Compound & Theory & Shortest bond from adsorbate Ru to surface Ru [Å] & Closest C(ads)–Ru(surf) contact [Å] & Closest O(ads)–Ru(surf) contact [Å] & Longest intra-adsorbate Ru-C bond length [Å] & Longest C-C bond length in the adsorbate [Å] & Longest intra-adsorbate C-O bond length [Å] \\
\hline
Ru(C2H5)Cp(CO)2 adsorbed on Ru(0001) & rev-vdW-DF2 & 2.81 & 2.07 & 2.13 & 2.36 & 1.51 & 1.26 \\